N4TiVZr2 [R3m], chromium incorporated on the vanadium sublattice (Cr_V), 1 in 4 by r2SCAN+rVV10 → spin polarisation near the Fermi level 16.80 %, net spin moment of the cell 7.137 μB, largest spin moment on one atom 2.456 μB
Hf4RuZn3 [P4/mmm] by GGA-PBEsol → energy of formation -0.34 eV per atom
Co3Pd, (0001) slab, about 8 Å thick, with Cu for the outermost Pd by DFT-LDA → work function 5.10 eV
Au3Ag [P63/mmc], (0001) surface, 9.6 Å film by r²SCAN → mean distance to the nearest neighbour 2.878 Å, distance between the film's outermost nuclei 7.261 Å, shortest distance between two atoms 2.871 Å
titanium(II) selenide (TiSe) [P-6m2], iodine incorporated on the selenium sublattice (I_Se), 1 in 18 by OFR2 → density of states within about 0.4 eV of the Fermi level 0.438 states/eV per atom
NbS2Se2W [C2/m], 2D form, 2 layers by rVV10 → work function 5.69 eV
Cd2MgO4Zn [Cm], nitrogen incorporated on the oxygen sublattice (N_O) (site 6 of 8), 6.25% N by MS-B86bl → net spin moment of the cell 1 μB, largest spin moment on one atom 0.509 μB
HfZrAuAg [P4mm], (110) surface, 12.2 Å film by SCAN+rVV10 (remark: doubtful: it includes the strain energy of another functional's geometry) → surface energy 1.81 J/m²
Pb4Sn3S7 [Cm], I substituting for S (site 2 of 7), 1 in 21 by GGA-PBEsol → computed gap between filled and empty levels 0.000 eV
B2Cd3O6 [P-1], neutral vacant boron site (Va_B) (site 1 of 2), 44-atom cell, from the pure elements by PBEsol+D3 (remark: doubtful: it includes the strain energy of another functional's geometry) → defect formation energy 8.91 eV
F3O3Rb3W [R3], nitrogen incorporated on the oxygen sublattice (N_O), 1 in 9 by HSE (remark: doubtful: differences from other cells or methods may come from unequal k-meshes, smearings or other settings) → largest spin moment on one atom 0.620 μB
C2MoV [P-3m1], (10-10) facet, 5.0 Å film by DFT-LDA → density of states within about 0.2 eV of the Fermi level 0.445 states/eV per atom
Ni4RhTa [F-43m], neutral vacant nickel site (Va_Ni), 24-atom cell, from the pure elements by MACE-MPA-0 (machine-learned potential) → defect formation energy 1.33 eV
inverse Heusler CoGaMn2, silver incorporated on the manganese sublattice (Ag_Mn) (next to 4 Co and 4 Mn), 1 in 16 by GGA-PBEsol (remark: doubtful) → lattice constant a 5.708 Å, mean distance from the doped site to its 8 nearest neighbours 2.541 Å, change in volume per atom 2.353 %
FeGa [R-3m], bismuth incorporated on the gallium sublattice (Bi_Ga) (site 1 of 3), 1 in 13 by PBEsol+DMFT → largest lasting moment of a d shell in the paramagnet 2.087 μB, largest instantaneous moment of a d shell 2.462 μB
N6Nb2Ti3V [Pmm2], tungsten incorporated on the niobium sublattice (W_Nb) (site 1 of 2), 1 in 8 by GGA-PBEsol → density of states within about 0.4 eV of the Fermi level 0.489 states/eV per atom, spin polarisation near the Fermi level 1.76 %, net spin moment of the cell 0.286 μB
CN [Pnnm], gallium incorporated on the nitrogen sublattice (Ga_N), 1 in 24 by SevenNet-l3i5 (machine-learned potential) → substitution energy 4.23 eV
AsBi6Sb2Sn3 [C2/m] by MACE-MPA-0 (machine-learned potential) → volume 31.3 Å³ per atom
Ca2MgSr2 [I4/mmm], (110) facet, 11.7 Å film by optB88-vdW (remark: doubtful: it includes the strain energy of another functional's geometry) → surface energy 0.47 J/m²
Au5LuY2 [Amm2] by OFR2 → density of states within about 0.4 eV of the Fermi level 0.532 states/eV per atom
Ba2Ge2RhRu [P-4m2], platinum incorporated on the rhodium sublattice (Pt_Rh), 1 in 4 by GGA-PBEsol (remark: doubtful) → lattice constant c 8.399 Å
CrFrSe2 [R3m], (11-20) facet, 5.8 Å film by r²SCAN → net moment 0.75 μB per atom
VOF [P41212] by PBEsol+U → largest spin moment on one atom 1.944 μB
aluminium niobate (AlNbO4) [I41md] by r²SCAN → hole mass (harmonic mean over directions) 1.742 m_e
Pt7Si2Zn [I4/mmm] by GGA-PBEsol → energy of formation -0.58 eV per atom
Au3Bi2Na2Rb [R-3m], neutral vacant sodium site (Va_Na), 32-atom cell by HSE → computed widest gap near the Fermi level 0.487 eV, computed gap between filled and empty levels 0.000 eV
Mg4Ni5Sn6 [Cm], neutral vacant magnesium site (Va_Mg) (site 3 of 4), 45-atom cell by HSE → density of states within about 0.4 eV of the Fermi level 0.371 states/eV per atom
NaSSbSe [P2/m] by PET-OMat-S (machine-learned potential) → elastic Debye temperature 255.3 K
Ca4InZn3 [I4/mmm] by HSE → computed band gap 0.00 eV
Cu4Sc3Si2 [P-62m], (10-10) facet, 21.9 Å film by r²SCAN → density of states within about 0.2 eV of the Fermi level 0.486 states/eV per atom
Co4NiPt [P6/mmm] by EAM (force field) → bulk modulus 207 GPa
ScSnY [P4/nmm], (101) facet, 7.7 Å film by SevenNet-0 (machine-learned potential) → surface energy 0.93 J/m²